DFT results

Calculations on an In atom (with a share of the trapped electrons; neighbours O at 2.16, 2.17, 2.19 and 2.23 Å; nearest metal In at 2.81 Å; 1.52 Å from the defect) at an O vacancy (charge 0; the missing O was bonded to 3 In and 1 Zn; nearest metals In at 1.5 Å, In at 2.0 Å, In at 2.4 Å, Zn at 2.5 Å and Zn at 3.1 Å) in InGaZnO<sub>4</sub> in the amorphous state with LAK ΔSCF on r2SCAN geometries (remark: not checked against measurements; a learned potential made the glass) yield an In 3d core-level binding energy shift relative to the In average in the defect-free film of -0.11 eV.